Simulation summary

compound; symmetry; case; method; remark; result
Sc5P3; P63/mcm, #193; -; r2SCAN; -; "D_calc 3.67 g/cc; energy above the lowest-energy combination of other phases 18 meV atom⁻¹; crystal binding energy relative to isolated atoms 5.10 eV atom⁻¹; total DOS at the Fermi energy 0.65 per eV per atom"
BaPd3Sb2; C2/m, #12; -; r²SCAN+rVV10; -; mean atomic volume 23.0 Å^3/atom
K6CoS4; P63mc, #186; -; r2SCAN; -; "largest local moment 2.41 μB; J_s 0.00 T; energy by which FM order is favored over the best competing order -1 meV per magnetic atom"
ScCu3Al2; P-3m1, #164; -; r2SCAN; -; "D_calc 5.56 g/cc; energy above the lowest-energy combination of other phases 80 meV atom⁻¹; crystal binding energy relative to isolated atoms 4.14 eV atom⁻¹; total DOS at the Fermi energy 0.38 per eV per atom"
MnFe3Si4; R3; gap: HSE06, wavelength: 248, period: 100, width: 30, height: 150; an index that was given by hand; with an index that was given by hand; "WGP extinction ratio at 248 nm 29.7 dB; TM transmittance of the wire-grid polarizer at 248 nm 50 %; n (film, λ = 248 nm) 1.96; film extinction coefficient at 248 nm 2.80"
YAlN2; Pna21, #33; -; HSE06; -; magnetic moment 0.00 μB per atom
GdRh4B4(211) slab; P42/nmc, #137; -; r2SCAN; -; surface energy per unit area 1.94 J/m^2
MgHgTe2; I-42d, #122; -; first-order quasi-harmonic phonons in HSE06 (with r²SCAN's k-mesh correction); -; "mean atomic volume at 300 K from the HSE06 hybrid functional with lattice vibrations included 34.92 Å^3/atom; fraction of the positive contribution to thermal expansion canceled by modes with negative Grüneisen parameters at 300 K (HSE06) 33 %"